Simulation summary

formula, system, theory, remark, "infrared intensity (per cell, field normal to the surface) [km/mol]"
low-cristobalite SiO₂(101) (single-silanol coverage: 4.9 nm⁻²), "band of the symmetric C-H stretch of CH3 bonded to Al (3 modes per cell) at the reacting site after the step O-SiMe3* + [AlMe2(OiPr)]2 → O-Al2Me3(OiPr)2* + SiMe4 (earlier: SiMe3(NMe2) binds at O-H and loses NMe2 as HNMe2), cell area 1.6 nm²", rev-vdW-DF2, not checked against measurements; the product may have lower forms, 9.1